r2SCAN+rVV10 run on GdBrCl (space group R3m) (remark: the magnetic order is undecided) finished: maximum magnetic moment on an individual atom = 7.30 μ_B, magnetization = 1.12 T, energy gain of the FM state over the most stable alternative spin configuration = 0.3 meV per magnetic atom
GGA-PBE run on ScZr (space group P-6m2) finished: calculated energy gap = 0.00 eV
r²SCAN run on Bi2Pb13Pd2 (space group I4/mmm) finished: magnetic moment = 0.00 Bohr magnetons per atom
r²SCAN run on BaCdAu2(CN)6 (space group P1), gap: HSE06, wavelength: 589, thickness: 500 finished: calculated Kane energy at the minimum direct band gap = 2.92 eV
GGA-PBE run on Hg2CsBr5 (space group P21/m) finished: heat of formation = -0.84 eV/atom
HSE06 run on NbCu2LiSe4 (space group I-4) finished: calculated minimum direct band gap = 1.77 eV
GGA-PBE run on Sm2MgPtO6 (space group P21/c) finished: volume = 12.2 A^3/atom
r²SCAN run on CrRbH3 (space group P63/mmc) finished: heat of formation = -0.16 eV/atom
r2SCAN+U run on Mn5KO10 (space group P-1) finished: mass density = 4.17 g/cm3, decomposition energy ΔEd (compound minus competing phases) = 10 meV atom⁻¹
GGA-PBE run on LiScGeO4 (space group Imma) finished: volume = 10.8 A^3/atom
r²SCAN run on Ti3Mn3BP2 (space group P-62m) finished: maximum magnetic moment on an individual atom = 2.29 μ_B, magnetization = 0.00 T, absolute DOS spin polarization at EF = 0.0 %, energy gain of the FM state over the most stable alternative spin configuration = -27 meV per magnetic atom
r²SCAN run on NaAgCu2Se2 (space group P4mm) finished: magnetic moment = 0.00 Bohr magnetons per atom